Calculations on Sn3Sr4O10 (I4/mmm, no. 139) with r²SCAN+rVV10 yield a conduction-band effective mass of 0.32 m_e.

Calculations on C8H7BrO2 (P-1, no. 2) (4 GPa) with rVV10 yield a conduction-band effective mass of 5.93 m_e.

Calculations on bismuth tungsten oxide (C2/m, no. 12) (under uniaxial strain of -1.5% in the [010] direction) with mBJ yield a conduction-band effective mass of 1.17 m_e.

With DFT-PBEsol, we obtain for Zn2BaAs2 (P-3m1, no. 164) ((0001)-plane biaxial strain: -1%) (remark: doubtful: the gap is so narrow that the bands may be inverted) a conduction-band effective mass of 0.10 m_e.

With rVV10, we obtain for C16H8Se3 (P2_12_12_1, no. 19) (fixed C16H8S3 cell) a conduction-band effective mass of 2.63 m_e.

With DFT-r2SCAN, we obtain for ScZrTaO6 (P-31c) (on the lattice of ScTiTaO6) a conduction-band effective mass of 1.20 m_e.

With DFT (LDA), we obtain for Cu6SrF8 (R-3, no. 148) a conduction-band effective mass of 0.98 m_e.

Calculations on SbInO3 (Cm) with r²SCAN+rVV10 yield a conduction-band effective mass of 0.47 m_e.

Calculations on cubic monocalcium silicate perovskite (under uniaxial strain of -1.5% in the [001] direction) with DFT-PBEsol yield a conduction-band effective mass of 0.39 m_e.

Calculations on Hg3MgS4 (P-43m, no. 215) with rSCAN yield a conduction-band effective mass of 0.11 m_e.

With DFT-r2SCAN, we obtain for Tl2SrBaI6 (R3, no. 146) (under uniaxial strain of +3% in the [0001] direction) a conduction-band effective mass of 1.05 m_e.

With rVV10, we obtain for C28H24N2O4S4 (P-1, no. 2) (0.5 GPa) (remark: doubtful: the cell isn't fully relaxed) a conduction-band effective mass of 1.98 m_e.

Calculations on Mn2Cd2SSe3 (P1, no. 1) (under uniaxial strain of +1.2% in the [001] direction) with DFT-PBEsol yield a conduction-band effective mass of 0.20 m_e.

With DFT-PBEsol, we obtain for Pt3Ti3Ge2Si (Imm2, no. 44) ((001)-plane biaxial strain: +0.8%) (remark: doubtful) a conduction-band effective mass of 0.53 m_e.

With DFT (LDA), we obtain for Cs2Sn2O5 (C2/m) a conduction-band effective mass of 0.33 m_e.

With DFT-r2SCAN, we obtain for dialuminum trisulfide (I4_1md, no. 109) a conduction-band effective mass of 0.43 m_e.

With r²SCAN+D3(BJ), we obtain for C2Cl16Si6 (P-1, no. 2) (1.5 GPa) a conduction-band effective mass of 1.12 m_e.

Calculations on CsSrCaO6Br (R3) with DFT (LDA) yield a conduction-band effective mass of 0.71 m_e.

Calculations on cotunnite hafnium(IV) oxide (Pnma, no. 62) ((001)-plane biaxial strain: -1.5%) with DFT-r2SCAN yield a conduction-band effective mass of 0.88 m_e.

With DFT-r2SCAN, we obtain for chalcopyrite copper aluminium ditelluride a conduction-band effective mass of 0.14 m_e.

Calculations on AlGaN2 (Cm, no. 8) (+1.5% (100) biaxial strain, out-of-plane dimension fixed) with GLLB-SC yield a conduction-band effective mass of 0.25 m_e.

Calculations on Mg2Fr4Se3O (Cm, no. 8) with DFT-r2SCAN yield a conduction-band effective mass of 0.25 m_e.

With DFT-PBEsol, we obtain for B3 beryllium telluride ((111)-plane biaxial strain: +1.6%) a conduction-band effective mass of 0.35 m_e.

Calculations on Sn3Se5Te (R3, no. 146) with r²SCAN+D3(BJ) yield a conduction-band effective mass of 0.30 m_e.

With DFT-PBEsol, we obtain for SnCs2BrCl3I2 (Amm2, no. 38) a conduction-band effective mass of 0.36 m_e.

With DFT-PBEsol, we obtain for tetragonal silver gallium disulfide ((100)-plane biaxial strain: -1.6%) a conduction-band effective mass of 0.14 m_e.

Calculations on Al4In2As3P3 (P3m1, no. 156) ((0001)-plane biaxial strain: +1.5%) with DFT (LDA) (remark: doubtful: the result may owe much to the strain of another method's geometry) yield a conduction-band effective mass of 0.09 m_e.

Calculations on CsCu2P (I41/amd) (at 2 GPa) with WC yield a conduction-band effective mass of 0.35 m_e.

Calculations on Sr3Ga3Ge2NbO14 (P321) with DFT-PBEsol yield a conduction-band effective mass of 0.58 m_e.

Calculations on GaAlAg2Se4 (I-4, no. 82) ((001)-plane biaxial strain: -1.6%) with DFT-r2SCAN yield a conduction-band effective mass of 0.13 m_e.

With BLYP+D3, we obtain for NaLiZnS2 (P3m1) (+0.75% biaxial strain in the (0001) plane) a conduction-band effective mass of 0.21 m_e.

With DFT-PBEsol, we obtain for Li2RbBrCl2 (Immm, no. 71) (under uniaxial strain of -0.8% in the [010] direction) a conduction-band effective mass of 0.39 m_e.